[PET-OMat-S (machine-learned potential)] PdCo (space group C2/m, monoclinic), ε_biax = +0.5% in the (100) plane: cell volume per atom = 13.4 Å³/atom